HgSiNP in P3m1; HSE06+D3(BJ); calculated smallest direct gap 0.889 eV